When interstitial O near the interface of Al2O3 on Al0.25Ga0.75N(0001) (4.8 Å into the Al0.25Ga0.75N from interface 1, the Ga face, (0001), of Al0.25Ga0.75N against Al2O3, bonded to 2 Al + 2 Ga at charge +2, bonded to 3 Al at charge -2) is calculated with HSE06 hybrid DFT (remark: one site in one model; includes a wider rearrangement of the stack; the defect moves or rebonds away from this site; this method missed its lab check), the transition level above valence band of amorphous Al2O3 (0/-2) is 3.33 eV and the transition level below conduction band of amorphous Al2O3 (0/-2) is 2.11 eV.
When a Zn atom (neighbours O at 1.93, 2.11, 2.14 and 2.48 Å; H at 1.64 Å; nearest metal Ga at 2.82 Å; 1.64 Å from the defect) at an O vacancy holding two H (charge 0; as two H on metals; the missing O was bonded to 3 In and 1 Zn; nearest metals Zn at 2.3 Å, In at 2.3 Å, In at 2.4 Å, In at 2.5 Å and In at 3.0 Å) in amorphous InGaZnO_x (In/Ga/Zn molar ratio 1/3/6) is calculated with HSE06 on r2SCAN geometries (remark: such values missed their lab check; a learned potential made the glass), the quadrupole coupling C_Q of ⁶⁷Zn is 40.5 MHz and the field-gradient asymmetry η is 0.76.
When the Al-W pair (AlHf–WHf) in monoclinic HfO2 in P21/c (charge 0, spin 1/2, about C1 symmetry, nucleus: W with 7 O at 1.93 to 2.20 Å, part of the defect and with the most spin) is calculated with r2SCAN on HSE06 geometries (remark: transition-metal guests' couplings missed their lab check; the orbital term is left out, and may be large; the isotropic part lacks core polarization; in a test radical the isotropic part was over 25% off the all-electron value), the axial ¹⁸³W hyperfine coupling b (A∥ = a + 2b) is 33.1 MHz.
When an O atom (neighbours Ga at 1.92 Å (which has 4 O), Ga at 1.92 Å (4 O), Zn at 2.04 Å (5 O), Zn at 2.08 Å (4 O)) in non-crystalline Ga-Zn oxide of metal composition Ga:Zn = 1:1 (pristine, quenched model 3) is calculated with LAK ΔSCF on r2SCAN geometries (remark: not checked against measurements; a learned potential made the glass), the core-level O 1s binding-energy shift (relative to its element's mean in the defect-free film) is 0.39 eV.
We ran r2SCAN meta-GGA on B diffusion along the Σ13 (31-40)[0001] symmetric tilt grain boundary in hcp Ru (remark: this method missed its lab check) and found that its energy of the substitutional B above the most stable state of B there is 0.59 eV and its energy of the interstitial B above the most stable state of B there is 0.00 eV.
We ran r2SCAN+rVV10 on a bilayer of SnSSe (Se-Sn-S from the bottom) on HfSe2 with its upper layer shifted 5/12 of the cell's long diagonal from AbC CaB stacking (sites lettered from the bottom, anions in capitals, strained to a common lattice, AbC AbC is at 1/3) (remark: not checked against measurements) and found that its energy relative to AbC AbC stacking is 9.91 meV per unit cell, its interlayer spacing between the facing atomic planes is 3.217 Å and its electrostatic potential step (vacuum above minus below) is -300.9 mV.
When an O atom (bonded to 3 Ga; 2.89 Å from the defect) at interstitial H (charge +1; as a hydroxyl; nearest metals Ga at 2.4 Å, Zn at 2.6 Å, Ga at 2.7 Å, Ga at 2.9 Å and Zn at 3.0 Å) in amorphous InGaZnO_x (In/Ga/Zn molar ratio 1/3/2) is calculated with HSE06 on r2SCAN geometries (remark: such values missed their lab check; a learned potential made the glass), the quadrupole coupling C_Q of ¹⁷O is 6.19 MHz.
We ran r2SCAN with HSE06 band edges on an Ag interstitial (Ag(i)) in C in Fd-3m (remark: a lower state may be missing; not converged with the cell's size; less sure for a partly filled d or f shell; the host's gap may be too narrow) and found that its transition level above valence band (0/-1) is 2.98 eV and its transition level below conduction band (0/-1) is 2.32 eV.
When gaseous Te(tBu)Cl (name: (tert-butyl)chlorotellurium) is calculated with binary-encounter-Bethe (BEB) theory on Hartree-Fock orbitals with an ωB97M-V threshold (remark: not checked against measurements), the total electron-impact ionization cross section at 10 eV is 0.659 Å², the total electron-impact ionization cross section at 12 eV is 1.52 Å², the total electron-impact ionization cross section at 15 eV is 3.45 Å², the total electron-impact ionization cross section at 20 eV is 7.65 Å², the total electron-impact ionization cross section at 30 eV is 13.5 Å² and the total electron-impact ionization cross section at 50 eV is 17.9 Å².
We ran HISS on As on the dangling-bond Si site of N_2O≡Si•, near the Si4O5N2-on-Si(001) interface (1.9 Å from interface 1 on the amorphous Si4O5N2 side) (remark: one site in one model; shallow levels aren't counted) and found that its stable charge across the gap of Si is 0.00 e.
When aqueous oxidation of an edge SiF2-Si linkage in an H-terminated 10-atom Si cluster that represents the (100) surface, by peracetic acid in the presence of HF (3 additional explicit water molecules, 1 M preassociated etchant, stepwise oxidation) is calculated with ωB97M-V/C-PCM//B3LYP-D4 (remark: this method missed its lab check), the Gibbs energy of the reactant complex relative to the separated reactants (25 °C) is 32.5 kJ/mol, the Gibbs energy of the first transition state relative to the separated reactants (Si-O forms and H transfer, 25 °C) is 50.9 kJ/mol, the Gibbs energy of the intermediate relative to the separated reactants (adduct, 25 °C) is 51.0 kJ/mol, the Gibbs energy of the second transition state relative to the separated reactants (Si-O forms, Si-Si breaks, O-O breaks and 2 H transfers, 25 °C) is 70.2 kJ/mol and the Gibbs energy of the product complex relative to the separated reactants (25 °C) is -505.5 kJ/mol.
We ran RPBE on r2SCAN geometries on Sn solute in Mo2C in Pbcn (chemical-potential range limited by precipitation of the pure elements or by vacancies forming spontaneously, without other compounds as competing phases) (remark: the same calculation in r2SCAN missed its lab check; this route is in doubt) and found that its equilibrium activation energy of diffusion by Mo vacancies, from its most stable site (Mo-rich) is 4.84 eV and its equilibrium activation energy of diffusion by Mo vacancies, from its most stable site (C-rich) is 4.57 eV.
When the band of the antisymmetric Si-C stretch of CH3 bonded to Si (mixed with the rock of CH3 bonded to Si; one mode per cell) at the reacting site after the step O-H* + SiMe3(NMe2) → O-SiMe3* + HNMe2 on Ge(100)-(2×1), with one OH and one H on each dimer, and every OH on the same side of the row (1.3 nm² cell) is calculated with rev-vdW-DF2 (remark: not checked against measurements; the product may have lower forms), the infrared intensity (per cell, field normal to the surface) is 0.5 km/mol.
We ran r2SCAN+rVV10//rev-vdW-DF2 on CH3CHCHC(a) → CH3CCHC(a) + H(a) on RuAl(110)-Al/Ru (remark: not checked against measurements; the slab's lower magnetic state isn't used) and found that its reaction energy (each species adsorbed separately) is -0.11 eV.
We ran PBE0-D3(BJ)/SMD//B3LYP-D4 on the aqueous cleavage of the Sn-O bond of Sn(OH)3-OSn(OH)3 (a cluster model of SnO2) by H3PO4 (3 further explicit waters, etchant at 1 mol/L, a path on which the metal first binds the new group) (remark: this method missed its lab check; the change with temperature is unreliable; the metal has fewer neighbors than in many solids, so may react far more easily than its film; the metal may hold too few waters; ωB97M-V's barriers on metals are below measured ones; forms with a further bridge, which can be much lower, were left out) and found that its log10 of the Eyring rate per bond in s⁻¹ (80 °C, 1 mol/L of etchant) is 6.8.
We ran rev-vdW-DF2 on Br-precovered Mo(110) (5.3 Br per nm²) with adsorbed (CH3)3CNH2 (1.12 nm² of surface per periodic cell) (remark: the layer rearranges into a higher form than its reference, and a lower one may exist) and found that its shortest bond from adsorbate N to surface Mo is 2.36 Å, its longest C-C bond length within the adsorbate is 1.54 Å and its C-N bond length within the adsorbate is 1.51 Å.